Formula, System, Functional, Remark, Electron-impact total ionization cross section (TICS) at 200 eV [Å²], Electron-impact total ionization cross section (TICS) at 500 eV [Å²], Electron-impact total ionization cross section (TICS) at 1000 eV [Å²]
gaseous OsF6, name: osmium hexafluoride, binary-encounter-Bethe (BEB) theory on G0W0 levels//ωB97X-D3(BJ), not checked against measurements, 10.6, 7.09, 4.54
gaseous HfCl4, name: hafnium tetrachloride, binary-encounter-Bethe (BEB) theory on G0W0 levels//ωB97X-D3(BJ), not checked against measurements, 12.6, 7.26, 4.36
gaseous [MgF2]2, name: magnesium difluoride dimer, binary-encounter-Bethe (BEB) theory on G0W0 levels//ωB97X-D3(BJ), not checked against measurements, 7.73, 5.03, 3.18
gaseous O2CH, name: the neutral radical of the formato ligand, binary-encounter-Bethe (BEB) theory on G0W0 levels//ωB97X-D3(BJ), not checked against measurements, 4.28, 2.70, 1.69
gaseous GaF3(thf), name: trifluoro(tetrahydrofuran)gallium, binary-encounter-Bethe (BEB) theory on G0W0 levels//ωB97X-D3(BJ), not checked against measurements, 15.2, 9.80, 6.20
gaseous (CF3)2C=CH2, name: hexafluoroisobutene, binary-encounter-Bethe (BEB) theory on G0W0 levels//ωB97X-D3(BJ), not checked against measurements, 12.4, 8.16, 5.18
gaseous GeCl4, name: germanium tetrachloride, binary-encounter-Bethe (BEB) theory on G0W0 levels//ωB97X-D3(BJ), not checked against measurements, 11.6, 6.61, 3.95